{"compound": "a-InGaZnO4 cooled at a rate of 3 × 10¹² K/s", "system": "Zn atom (neighbours O at 1.95, 1.97 and 2.03 Å; H at 1.61 Å; nearest metal Zn at 2.80 Å; 1.61 Å from the defect) at interstitial H (charge -1; as H on metal; nearest metals Zn at 1.6 Å, Zn at 1.9 Å, In at 2.5 Å, Zn at 2.7 Å and In at 2.8 Å)", "method": "LAK on r2SCAN geometries", "remark": "such values missed their lab check; a learned potential made the glass; usually not the lowest form at this charge; includes a lasting rearrangement of the glass", "C_Q (e²qQ/h) of ⁶⁷Zn [MHz]": -6.4, "asymmetry parameter η of the electric field gradient tensor": 0.53}